First-principles data

Formula & Space group & Case & Method & Result & experiment \\
\hline
tetragonal ordered W$_{0.75}$Mo$_{0.25}$O$_{3}$ & I4mm & -1.5% (100) biaxial strain & GGA-PBEsol & c-axis lattice parameter 7.758 Å; mass density 6.429 g/cm³; avg. NN distance r$_{NN}$ 1.820 Å; distance from molybdenum to the closest atom in its first coordination shell 1.734 Å; first-shell Mo bond distance (max.) 1.899 Å; ε$_{zz}$ (z normal to the (100) plane) 0.234 % & - \\
Sr3TiMoO7 & I4mm & +2% biaxial strain in the (100) plane & GGA-PBE & c-axis lattice parameter 21.19 Å; mass density 5.194 g/cm³; avg. NN distance r$_{NN}$ 2.148 Å; distance from oxygen to the closest atom in its first coordination shell 1.948 Å; first-shell O bond distance (max.) 2.117 Å; ε$_{zz}$ (z normal to the (100) plane) -1.066 % & - \\
Sn5Si9 & R3m & -1.2% uniaxial strain along [11-20] & GGA-PBE & c-axis lattice parameter 71.71 Å; mass density 3.937 g/cm³; avg. NN distance r$_{NN}$ 2.470 Å; distance from silicon to the closest atom in its first coordination shell 2.349 Å; first-shell Si bond distance (max.) 2.629 Å; strain averaged over the two transverse directions 0.270 % & - \\
cinnabar (HgS) & P3221 & -1.5% biaxial strain in the (10-10) plane & PBE+D3(BJ) & c-axis lattice parameter 9.368 Å; mass density 8.250 g/cm³; avg. NN distance r$_{NN}$ 2.411 Å; distance from sulfur to the closest atom in its first coordination shell 2.408 Å; first-shell S bond distance (max.) 2.414 Å; ε$_{zz}$ (z normal to the (10-10) plane) 1.340 % & unstrained HgS (cinnabar (α, hexagonal), P3121): density 8.18 g/cm³; unstrained HgS (α, cinnabar, P3121): a = 4.149, c = 9.495 Å \\